Computed values

amorphous In-Ga mixed oxide with a molar In-to-Ga ratio of 1:2, Ga atom (bonded to 4 O at 1.80 to 1.93 Å), pristine structure from quench run 4 by r²SCAN (remark: such values missed their lab check; a learned potential made the glass) -> ⁷¹Ga C_Q -23.3 MHz, asymmetry ηQ of the quadrupole coupling tensor 0.89
H₃O⁺-assisted cleavage of the Si–O bond by H₃PO₄ in water for the Si(OSiH₃)₃-OSiH₃ cluster model of SiO₂, 3 extra explicit H2O, [preassociated etchant] = 1 M, associative mechanism by r2SCAN-D4/SMD//B3LYP-D4 (remark: this method missed its lab check) -> ΔG(separated reactants → reactant complex) at 25 °C 39.7 kJ/mol, ΔG‡(TS1) relative to separated reactants (Si–O formation + 2 H transfers, 25 °C) 76.4 kJ/mol, G(adduct intermediate) − G(separated reactants) at 25 °C 71.4 kJ/mol, ΔG(isolated reactants → transition state 2) for cleavage of the Si–O bond at 25 °C 87.8 kJ/mol, relative Gibbs energy of the post-reaction complex (25 °C, separated reactants as zero) 37.1 kJ/mol